Within LAK on r2SCAN geometries, an O atom (of a hydroxyl; neighbours In at 2.10 Å (which has 5 O), Ga at 2.22 Å (5 O), In at 2.28 Å (7 O); H at 1.011 Å; 1.01 Å from the defect) at interstitial H (charge -1; as a hydroxyl; nearest metals In at 2.4 Å, Zn at 2.5 Å, Ga at 2.6 Å, Zn at 2.9 Å and In at 3.0 Å) in InGaZnO4 (amorphous) (remark: such values missed their lab check; a learned potential made the glass; the structure isn't a minimum in HSE06; it may ionize in a larger cell; metals trap two of the electrons, and in HSE06 such forms are almost never as stable as charge +1; the sign means little, as η is near 1) is found to have a ¹⁷O quadrupole coupling C_Q (eQV_zz/h) of 5.51 MHz and a quadrupolar asymmetry of 0.91. An O atom (bonded to 3 In; to 4 In without the defect; 3.34 Å from the defect) at interstitial H (charge -1; as H on metal; nearest metals In at 1.8 Å, In at 1.8 Å, In at 3.2 Å, In at 3.3 Å and In at 3.5 Å) in amorphous In-Ga-Zn oxide (In:Ga:Zn = 10:1:1) was studied in HSE06 on r2SCAN geometries (remark: such values missed their lab check; a learned potential made the glass; usually not the lowest form at this charge; includes a lasting rearrangement of the glass), where its ¹⁷O quadrupole coupling C_Q (eQV_zz/h) equals 3.70 MHz. Within r2SCAN, an O atom (bonded to 1 In, 1 Ga and 2 Zn; 3.18 Å from the defect) at interstitial H (charge -1; as H on metal; nearest metals In at 1.8 Å, Ga at 2.2 Å, Zn at 2.3 Å, In at 3.1 Å and In at 3.3 Å) in amorphous In-Ga-Zn oxide (In:Ga:Zn = 3:1:2) (remark: such values missed their lab check; a learned potential made the glass; usually not the lowest form at this charge) is found to have a ¹⁷O quadrupole coupling C_Q (eQV_zz/h) of 2.52 MHz and a quadrupolar asymmetry of 0.88. Within r2SCAN, an O atom (bonded to 3 In and 1 Zn; 3.15 Å from the defect) at an O vacancy (charge 0; the missing O was bonded to 2 In, 1 Ga and 1 Zn; nearest metals Ga at 1.6 Å, In at 1.7 Å, Zn at 2.1 Å, In at 2.5 Å and In at 3.5 Å) in a-InGaZnO (In:Ga:Zn = 2:3:1) (remark: such values missed their lab check; a learned potential made the glass) is found to have a ¹⁷O quadrupole coupling C_Q (eQV_zz/h) of 2.42 MHz and a quadrupolar asymmetry of 0.47. Within r2SCAN, an O atom (bonded to 2 Ga and 1 Zn; to 1 In, 2 Ga and 1 Zn without the defect; 2.34 Å from the defect) at an O vacancy (charge 0; the missing O was bonded to 2 In and 2 Ga; nearest metals In at 2.1 Å, In at 2.1 Å, Ga at 2.1 Å, Ga at 2.4 Å and In at 3.5 Å) in a-InGaZnO (In:Ga:Zn = 3:2:1) (remark: such values missed their lab check; a learned potential made the glass) is found to have a ¹⁷O quadrupole coupling C_Q (eQV_zz/h) of 3.81 MHz and a quadrupolar asymmetry of 0.39. Within r2SCAN, an O atom (neighbours In at 2.12 Å (which has 6 O), In at 2.14 Å (6 O), In at 2.20 Å (5 O), In at 2.25 Å (6 O); 2.53 Å from the defect) at interstitial H (charge -1; as H on metal; nearest metals In at 1.9 Å, In at 1.9 Å, In at 2.5 Å, In at 2.8 Å and Zn at 3.3 Å) in a-InGaZnO (In:Ga:Zn = 5:1:3) (remark: such values missed their lab check; a learned potential made the glass; usually not the lowest form at this charge; the sign means little, as η is near 1) is found to have a ¹⁷O quadrupole coupling C_Q (eQV_zz/h) of 1.65 MHz and a quadrupolar asymmetry of 0.83. An O atom (bonded to 1 In and 2 Zn; 3.92 Å from the defect) at interstitial H (charge +1; as a hydroxyl; nearest metals In at 2.5 Å, In at 2.7 Å, In at 2.7 Å, Zn at 2.8 Å and Zn at 2.9 Å) in a-InZnO (In:Zn = 1:1) was studied in r2SCAN (remark: such values missed their lab check; a learned potential made the glass; includes a lasting rearrangement of the glass), where its ¹⁷O quadrupole coupling C_Q (eQV_zz/h) equals 4.30 MHz and its quadrupolar asymmetry equals 0.14. Within LAK on r2SCAN geometries, an O atom (bonded to 2 In and 1 Ga; to 2 In and 2 Ga without the defect; 3.30 Å from the defect) at an O vacancy holding one H (charge +1; as H on metal; the missing O was bonded to 2 In and 1 Ga; nearest metals In at 2.0 Å, In at 2.2 Å, Ga at 2.9 Å, In at 3.3 Å and In at 3.9 Å) in a-InGaZnO (In:Ga:Zn = 4:1:1) (remark: such values missed their lab check; a learned potential made the glass; includes a lasting rearrangement of the glass) is found to have a ¹⁷O quadrupole coupling C_Q (eQV_zz/h) of 4.46 MHz. Within LAK on r2SCAN geometries, an O atom (bonded to 1 In, 1 Ga and 1 Zn; 3.13 Å from the defect) at interstitial H (charge -1; as H on metal; nearest metals Zn at 1.8 Å, In at 1.9 Å, Zn at 2.4 Å, In at 3.3 Å and Zn at 3.4 Å) in a-InGaZnO (In:Ga:Zn = 2:1:2) (remark: such values missed their lab check; a learned potential made the glass; usually not the lowest form at this charge) is found to have a ¹⁷O quadrupole coupling C_Q (eQV_zz/h) of 4.01 MHz. An O atom (bonded to 3 In and 1 Zn; to 3 In and 2 Zn without the defect; 2.98 Å from the defect) at interstitial H (charge -1; as H on metal; nearest metals Zn at 1.7 Å, Zn at 1.7 Å, Zn at 2.9 Å, In at 2.9 Å and Zn at 3.1 Å) in amorphous In-Zn oxide (In:Zn = 1:3) was studied in HSE06 on r2SCAN geometries (remark: such values missed their lab check; a learned potential made the glass; usually not the lowest form at this charge), where its ¹⁷O quadrupole coupling C_Q (eQV_zz/h) equals 1.58 MHz. An O atom (bonded to 2 In and 1 Ga; 3.38 Å from the defect) at interstitial H (charge -1; as a hydroxyl; nearest metals Ga at 2.5 Å, Ga at 2.6 Å, Ga at 2.9 Å, Ga at 3.0 Å and Zn at 3.2 Å) in a-InGaZnO (In:Ga:Zn = 1:2:1) was studied in r2SCAN (remark: such values missed their lab check; a learned potential made the glass; metals trap two of the electrons, and in HSE06 such forms are almost never as stable as charge +1), where its ¹⁷O quadrupole coupling C_Q (eQV_zz/h) equals 5.07 MHz and its quadrupolar asymmetry equals 0.77. An O atom (bonded to 1 In, 1 Ga and 1 Zn; 3.34 Å from the defect) at an O vacancy (charge +2; the missing O was bonded to 1 Ga and 3 Zn; nearest metals Zn at 1.9 Å, Zn at 2.4 Å, Ga at 2.8 Å, Zn at 3.0 Å and Zn at 3.1 Å) in amorphous In-Ga-Zn oxide (In:Ga:Zn = 1:3:6) was studied in HSE06 on r2SCAN geometries (remark: such values missed their lab check; a learned potential made the glass), where its ¹⁷O quadrupole coupling C_Q (eQV_zz/h) equals 5.31 MHz.